When the gas-phase dissociative ionization e⁻ + CF2BrI → CF2I + Br⁺ + 2 e⁻ is calculated with r²SCAN-D4//ωB97X-D3(BJ), the thermodynamic threshold (T = 0 K) is 14.39 eV.

We ran r²SCAN-D4//ωB97X-D3(BJ) on the gas-phase dissociative electron attachment e⁻ + WCl5(PMe3) → WCl4(PMe3)⁻ + Cl (remark: not checked against measurements) and found that its thermodynamic threshold (T = 0 K) is 0.94 eV.

When the gas-phase dissociative ionization e⁻ + VO(OMe)2 → V(OMe)2⁺ + O + 2 e⁻ is calculated with CCSD(T)//ωB97X-D3(BJ) (remark: not checked against measurements; some of this molecule's thresholds have a large triples correction), the thermodynamic threshold (T = 0 K) is 13.40 eV.

We ran ωB97M-V//ωB97X-D3(BJ) on H⁺ fragment ion production via e⁻ + SiH3O → Si(O)H2 + H⁺ + 2e⁻ in the gas phase (parent molecule: siloxy radical) (remark: not checked against measurements) and found that its thermodynamic threshold (T = 0 K) is 14.73 eV.

When the gas-phase dissociative electron attachment e⁻ + Ir(C5Me5)(cod) → Ir(cod)⁻ + C5Me5 (cod: 1,5-cyclooctadiene) is calculated with PBE0-D3(BJ)//ωB97X-D3(BJ) (remark: not checked against measurements), the thermodynamic threshold (T = 0 K) is 4.56 eV.

When electron-impact dissociative attachment of InCl(OH)2 gas forming In(OH)2 and Cl⁻ is calculated with CCSD(T)//ωB97X-D3(BJ) (remark: not checked against measurements), the thermodynamic threshold (T = 0 K) is 0.26 eV.

When Br⁺ fragment ion production via e⁻ + WClBr2 → WClBr + Br⁺ + 2e⁻ in the gas phase is calculated with B2GP-PLYP-D3(BJ)//ωB97X-D3(BJ) (remark: not checked against measurements; a ground state's spin is unsure), the thermodynamic threshold (T = 0 K) is 15.59 eV.

When the gas-phase dissociative electron attachment e⁻ + Si(OH)(OMe)3 → Si(OMe)3 + OH⁻ is calculated with r²SCAN-D4//ωB97X-D3(BJ) (remark: not checked against measurements), the thermodynamic threshold (T = 0 K) is 4.01 eV.

When dissociative electron attachment to gas-phase RuH(PF3)2 yielding Ru(PF3)2⁻ + H is calculated with ωB97M-V//ωB97X-D3(BJ) (remark: not checked against measurements), the thermodynamic threshold (T = 0 K) is 0.88 eV.

We ran r²SCAN-D4//ωB97X-D3(BJ) on dissociative electron attachment to gas-phase GeF(OH)2 yielding Ge(OH)2⁻ + F (remark: not checked against measurements) and found that its thermodynamic threshold (T = 0 K) is 3.12 eV.

When the gas-phase dissociative electron attachment e⁻ + C2F5 → CF3⁻ + CF2 (parent molecule: pentafluoroethyl radical) is calculated with r²SCAN-D4//ωB97X-D3(BJ) (remark: not checked against measurements), the thermodynamic threshold (T = 0 K) is 1.05 eV.

We ran r²SCAN-D4//ωB97X-D3(BJ) on the gas-phase dissociative electron attachment e⁻ + TiCl2(NMe2)2 → TiCl2(NMe2) + NMe2⁻ (remark: not checked against measurements) and found that its thermodynamic threshold (T = 0 K) is 2.79 eV.

We ran PBE0-D3(BJ)//ωB97X-D3(BJ) on the gas-phase dissociative electron attachment e⁻ + Hdmpd → (CH3)2CCHCCH2⁻ + CH3 (parent molecule: 2,4-dimethyl-1,3-pentadiene) (remark: not checked against measurements) and found that its thermodynamic threshold (T = 0 K) is 3.13 eV.

When the gas-phase dissociative electron attachment e⁻ + LaMe → La⁻ + CH3 is calculated with r²SCAN-D4//ωB97X-D3(BJ) (remark: not checked against measurements; an atom's spin-orbit lowering may be too small), the thermodynamic threshold (T = 0 K) is 2.05 eV.

When the gas-phase electron-impact dissociative ionization e + FeF(CO)4 → Fe(CO)4⁺ + F + 2e is calculated with PBE0-D3(BJ)//ωB97X-D3(BJ) (remark: not checked against measurements; a ground state's spin is unsure), the thermodynamic threshold (T = 0 K) is 10.94 eV.

We ran PBE0-D3(BJ)//ωB97X-D3(BJ) on the gas-phase dissociative electron attachment e⁻ + Ge(OH)(hfac) → Ge(OH)⁻ + hfac (hfac: hexafluoroacetylacetonato) (remark: not checked against measurements) and found that its thermodynamic threshold (T = 0 K) is 3.50 eV.